hexagonal CrMoN2 (P-6m2, no. 187)
functional: DFT (LDA)
remark: not the ground state
density of states N(E) averaged over approximately EF ± 0.2 eV: 0.717 states/eV per atom
avg. Fermi velocity vF: 2.713 10⁵ m/s
spin polarisation of the electronic states near the Fermi level: 33.55 %
highest spin moment of any atom: 0.742 Bohr magnetons

hexagonal Zr3O (P6322, no. 182)
functional: LDA (VWN)
remark: doubtful: the average over energy may be far from the value at the Fermi level itself, and can even change the other way
density of states N(E) averaged over approximately EF ± 0.2 eV: 0.713 states/eV per atom

tetragonal cobaltous oxide (CoO) (P42/mmc, no. 131)
functional: RPBE+U
density of states N(E) averaged over approximately EF ± 0.2 eV: 0.073 states/eV per atom
spin polarisation of the electronic states near the Fermi level: 32.69 %
highest spin moment of any atom: 2.706 Bohr magnetons
experiment: CoO (NaCl type, Fm-3m): ordered moment = 3.8 μB (for Co, extrapolated to 0 K)

trigonal IrCo2 (P-3m1, no. 164), uniaxially strained by +1.2% along [0001]
functional: DFT (PBE)
remark: not the ground state
density of states N(E) averaged over approximately EF ± 0.2 eV: 1.290 states/eV per atom
avg. Fermi velocity vF: 3.162 10⁵ m/s
spin polarisation of the electronic states near the Fermi level: -18.86 %
highest spin moment of any atom: 1.699 Bohr magnetons

monoclinic Ta2NbCN2 (Pm, no. 6), (100) plane strained biaxially by -1.5%
functional: DFT (LDA)
density of states N(E) averaged over approximately EF ± 0.2 eV: 0.226 states/eV per atom

tetragonal AgAuSn (I4/mmm, no. 139), uniaxially strained by +1.5% along [110]
functional: DFT (r2SCAN)
density of states N(E) averaged over approximately EF ± 0.2 eV: 0.328 states/eV per atom

monoclinic Au4InGa (C2, no. 5), fixed Au4InSn cell
functional: DFT (PBEsol)
density of states N(E) averaged over approximately EF ± 0.2 eV: 0.368 states/eV per atom

SrCaMn2Bi4 (P4mm)
functional: LAK
remark: not the ground state; doubtful
density of states N(E) averaged over approximately EF ± 0.2 eV: 0.484 states/eV per atom

cubic TiPtAl2 (Fm-3m, no. 225)
functional: LAK
density of states N(E) averaged over approximately EF ± 0.2 eV: 0.394 states/eV per atom
avg. Fermi velocity vF: 4.924 10⁵ m/s
spin polarisation of the electronic states near the Fermi level: 78.49 %
highest spin moment of any atom: 1.582 Bohr magnetons

hexagonal Nb2MoN3 (P-6m2, no. 187), fixed W2MoN3 cell
functional: DFT (PBEsol)
density of states N(E) averaged over approximately EF ± 0.2 eV: 0.353 states/eV per atom
direction-averaged Drude plasma frequency: 4.384 eV
in-plane Drude plasma frequency: 4.504 eV
Drude plasma frequency for light polarized along c: 4.132 eV
orientationally averaged ρλ figure of merit: 12.41 10⁻¹⁶ Ω m²
ρλ perpendicular to the c-axis: 11.64 10⁻¹⁶ Ω m²

orthorhombic Mo2Pt3Pd (Pmm2, no. 25)
functional: vdW-DF2
density of states N(E) averaged over approximately EF ± 0.2 eV: 0.760 states/eV per atom

hexagonal close-packed aluminium
functional: DFT (r2SCAN)
density of states N(E) averaged over approximately EF ± 0.2 eV: 0.381 states/eV per atom
avg. Fermi velocity vF: 15.28 10⁵ m/s

orthorhombic GePb3C3Sn (Pmm2, no. 25)
functional: DFT (PBE)
density of states N(E) averaged over approximately EF ± 0.2 eV: 0.166 states/eV per atom

BAl3Sb4 (Pmm2), at 3 GPa
functional: optB88-vdW
density of states N(E) averaged over approximately EF ± 0.2 eV: 0.298 states/eV per atom

trigonal TiTaN2 (P3m1, no. 156), (0001) plane strained biaxially by +1.6%
functional: rSCAN
density of states N(E) averaged over approximately EF ± 0.2 eV: 0.647 states/eV per atom
avg. Fermi velocity vF: 2.969 10⁵ m/s

tetragonal CSi5 (I-4m2, no. 119), +2.25% [100]/[001] shear strain
functional: DFT (PBE)
density of states N(E) averaged over approximately EF ± 0.2 eV: 0.057 states/eV per atom